{"compound": "a free-standing (011) film of 6 cation layers cut from polar orthorhombic (Pca21) Hf0.5Zr0.5O2", "system": "polar axis c, Hf and Zr in alternate planes, 1×2 cell, with 1 × (O²⁻ added on the positive face and O²⁻ taken off on the negative face) per 75 Å² cell", "method": "r²SCAN+rVV10", "remark": "not checked against measurements; the bare film is only metastable", "reaction energy per pair of charges placed on the surfaces, relative to the clean slab (negative if favourable) [eV]": -2.248, "shift in bulk-based ionization potential from the bare-slab value (averaged over both surfaces) [eV]": -0.61}
{"compound": "freestanding (101)-oriented HfO2 thin film 8 cation layers thick, cut from the ferroelectric orthorhombic Pca2_1 phase", "system": "[001] polar axis, 1×2 in-plane cell, 1 OH⁻ per 73 Å² cell bound to the positive side, each balanced by one H⁺ bound to the negative side", "method": "PBEsol on r²SCAN+rVV10 geometries", "remark": "not checked against measurements; includes the effect of the field from its faces' net charge; the bare film is only metastable", "E(products) − E(reactants) per pair of charges put on the faces when the bare slab takes up H2O [eV]": -3.637}
{"compound": "freestanding (010)-oriented ZrO2 thin film 6 cation layers thick, cut from the ferroelectric orthorhombic Pca2_1 phase", "system": "c-axis polarization, 2 NH3 added to each side of the slab, in-plane cell area 27 Å²", "method": "r²SCAN+rVV10", "remark": "not checked against measurements; the bare film is only metastable", "average adsorption energy E_ads per NH3 molecule, referenced to the clean slab (negative if favourable) [eV]": -1.360}